Relaxed structures from a DFT study of these cases:
- a P vacancy with added O near the interface of Al2O3 on In-terminated InP(001)
- a P vacancy near the interface of Al2O3 on In-terminated InP(001)

They can include metastable forms and reference structures, such as a clean host or a free molecule. Learned potentials proposed many of the starting structures, and made any amorphous part.

A periodic cell (Al58H2In56O99P47, charge +1), relaxed in HSE06:
262
Lattice="11.8136 0 0 0 11.8136 0 0.3338 0.4991 31.6408" pbc="T T T"
In 6.422 5.69 0.008
In 0.506 0.12 0.064
O 7.873 10.813 0.099
In 8.973 3.049 0.153
In 2.732 3.307 0.234
In 11.491 6.285 0.164
In 6.068 0.007 0.43
In 8.908 9.202 0.891
In 2.92 9.069 0.971
P 4.506 4.725 1.568
P 7.408 1.75 1.704
P 10.28 4.632 1.7
P 1.527 1.693 1.819
P 1.349 7.397 1.845
P 7.304 7.46 1.769
P 10.627 10.75 1.856
P 4.536 10.608 2.032
In 5.885 3.24 3.144
In 8.954 0.275 3.203
In 11.801 3.17 3.186
In 3.045 6.051 3.221
In 8.832 6.067 3.251
In 11.84 9.085 3.31
In 2.959 0.3 3.374
In 5.958 8.96 3.361
P 4.518 1.747 4.742
P 1.523 4.593 4.69
P 7.365 4.614 4.739
P 10.341 7.558 4.716
P 7.48 10.541 4.688
P 10.352 1.744 4.754
P 4.407 7.556 4.787
P 1.532 10.535 4.788
In 5.973 0.192 6.165
In 11.822 0.214 6.192
In 2.979 3.15 6.21
In 8.859 3.174 6.22
In 5.927 6.094 6.226
In 11.859 6.094 6.157
In 8.901 9.056 6.2
In 2.978 9.069 6.261
P 1.509 1.661 7.691
P 7.409 1.668 7.695
P 4.444 4.623 7.699
P 10.366 4.647 7.674
P 1.484 7.572 7.688
P 7.408 7.592 7.689
P 10.367 10.533 7.687
P 4.484 10.553 7.688
In 11.833 3.151 9.128
In 2.973 6.107 9.143
In 2.98 0.179 9.166
In 8.887 0.189 9.151
In 5.921 3.143 9.152
In 8.899 6.123 9.153
In 11.818 9.04 9.158
In 5.927 9.058 9.164
P 4.445 1.678 10.646
P 10.373 1.674 10.624
P 1.478 4.649 10.618
P 7.392 4.652 10.622
P 4.448 7.556 10.64
P 7.41 10.529 10.635
P 10.372 7.566 10.68
P 1.498 10.489 10.651
In 8.883 3.176 12.046
In 5.952 0.213 12.092
In 2.96 3.192 12.056
In 5.932 6.114 12.135
In 2.925 8.954 12.122
In 8.859 9.041 12.11
In 11.817 11.969 12.087
In 11.868 6.095 12.153
P 1.496 1.712 13.544
P 7.452 1.715 13.549
P 4.43 10.49 13.47
P 4.444 4.589 13.605
P 10.33 4.642 13.619
P 7.423 7.558 13.629
P 10.316 10.529 13.582
P 1.498 7.505 13.745
In 11.496 2.825 14.886
In 3.003 11.991 14.902
In 5.97 3.146 15.043
In 5.943 9.136 14.98
In 11.668 8.982 15.1
In 8.854 12.024 15.058
In 3.072 6.018 15.174
In 8.936 6.148 15.182
P 1.354 10.716 16.341
P 4.652 1.419 16.394
P 4.557 7.598 16.532
P 7.228 10.73 16.488
P 7.42 4.575 16.608
P 10.36 1.546 16.707
P 10.488 7.444 16.727
O 2.318 4.75 16.83
In 8.826 9.101 17.547
In 2.893 9.161 17.511
In 3.107 2.88 17.587
In 6.352 6.434 17.953
In 8.793 2.98 18.148
In 0.418 0.381 18.222
O 1.471 7.816 18.335
In 1.634 5.821 18.44
In 6.024 0.307 18.487
O 7.281 8.115 18.599
O 1.459 2.163 18.67
O 7.737 1.393 19.133
O 4.388 3.345 19.143
H 9.581 4.002 19.284
O 2.549 10.11 19.32
O 8.58 10.246 19.361
O 4.257 0.674 19.738
O 3.344 5.988 19.715
Al 1.103 8.667 19.843
O 5.571 10.247 19.777
O 0.733 4.653 19.876
Al 7.095 9.31 19.904
Al 4.608 4.804 20.03
O 6.027 5.85 19.958
O 11.293 9.352 19.965
O 11.517 11.822 20.102
Al 1.105 2.941 20.22
Al 10.053 10.704 20.319
Al 3.876 10.819 20.29
Al 4.348 2.219 20.751
O 11.941 7.167 20.77
Al 7.931 1.43 20.949
O 11.396 2.515 20.976
O 6.221 2.198 21.102
O 2.36 8.355 21.096
O 2.57 2.932 21.206
O 9.505 0.493 21.322
Al 3.093 6.821 21.25
Al 0.423 5.587 21.363
O 7.13 8.256 21.375
Al 6.206 6.721 21.542
O 4.712 4.012 21.597
Al 10.909 8.438 21.559
O 8.504 3.079 21.679
O 9.516 9.656 21.668
Al 11.339 0.844 21.814
O 3.163 10.679 21.984
Al 10.233 3.297 22.104
Al 6.695 3.665 22.13
O 2.093 5.628 22.123
O 7.271 11.96 22.114
O 4.559 6.882 22.16
O 4.251 1.191 22.342
O 10.875 4.954 22.316
O 1.216 0.928 22.543
O 6.907 5.433 22.539
Al 3.03 4.063 22.605
O 9.817 7.435 22.608
Al 2.158 9.29 22.614
Al 8.412 8.613 22.693
O 0.339 9.158 22.651
Al 5.924 1.058 22.814
Al 8.93 11.506 22.991
Al 2.828 12.152 22.996
O 10.82 11.505 23.223
O 10.941 2.325 23.411
O 6.467 2.661 23.562
Al 10.197 6.057 23.623
O 1.571 3.734 23.759
O 2.858 8.095 23.764
O 4.111 4.739 23.889
O 8.482 10.003 23.884
Al 1 2.05 23.955
Al 3.786 6.552 24.035
O 7.57 7.713 24.013
Al 11.772 10.28 23.992
O 8.782 1.117 24.129
Al 7.182 6.025 24.247
O 1.791 10.349 24.239
O 8.896 5.209 24.425
O 2.752 1.246 24.539
O 6.11 0.424 24.576
O 11.675 6.371 24.566
Al 7.287 1.727 24.793
Al 1.132 5.114 24.867
O 5.295 6.851 24.874
Al 10.234 1.643 25.085
Al 2.377 8.969 25.237
Al 8.135 8.965 25.303
O 12.018 1.427 25.395
Al 5.013 4.517 25.39
O 6.747 4.753 25.397
O 2.567 5.964 25.383
O 10.975 9.581 25.395
O 6.331 9.571 25.602
O 9.416 7.601 25.744
Al 8.479 4.135 25.887
Al 11.332 7.782 25.865
O 10.173 3.331 25.955
Al 3.653 1.39 26.066
O 4.588 2.943 26.133
Al 5.386 8.169 26.075
Al 6.048 11.249 26.059
O 7.792 2.501 26.228
O 3.703 8.748 26.347
O 1.003 4.29 26.442
O 1.217 8.319 26.361
O 9.692 0.474 26.477
O 4.536 11.815 26.739
O 8.57 9.728 26.899
Al 10.24 10.53 26.88
Al 0.712 0.985 26.988
O 4.473 5.309 26.994
Al 2.591 5.085 27.141
Al 11.375 3.601 27.234
O 11.075 6.545 27.184
Al 9.31 6.652 27.228
O 6.555 7.449 27.248
O 12.029 11.185 27.231
O 2.354 1.437 27.302
O 8.627 5.055 27.427
O 6.902 12.099 27.403
Al 8.396 1.295 27.584
Al 2.576 8.089 27.733
Al 4.783 3.638 27.892
O 11.504 2.005 28.033
O 1.908 6.43 28.098
Al 5.54 6.318 28.257
Al 7.657 8.859 28.258
O 3.043 3.792 28.355
O 10.803 9.428 28.41
Al 12.068 6.141 28.548
O 4.146 7.545 28.506
Al 5.362 12.177 28.535
O 4.854 2.076 28.631
O 6.14 4.62 28.624
O 6.092 9.67 28.638
O 8.554 2.686 28.739
O 8.837 7.475 28.656
O 11.657 4.438 28.81
O 1.984 9.531 28.83
Al 0.393 10.377 28.762
Al 3.035 1.922 28.937
Al 7.867 4.257 28.901
O 9.191 12.134 29.031
O 3.668 11.945 29.328
Al 10.638 1.235 29.41
Al 5.158 8.541 29.559
Al 10.011 8.4 29.671
O 11.475 7.115 29.807
O 8.482 9.546 29.755
O 6.079 7.067 29.936
O 11.775 11.721 29.89
Al 3.009 10.498 29.952
Al 8.025 11.206 29.981
O 6.428 12.031 30.018
O 1.71 2.153 30.137
Al 0.544 3.495 30.171
O 8.089 4.815 30.621
O 10.879 2.498 30.715
O 4.145 9.356 30.694
H 4.242 3.039 30.845
O 1.257 4.731 31.204
O 10.355 8.42 31.428
O 2.1 10.827 31.413
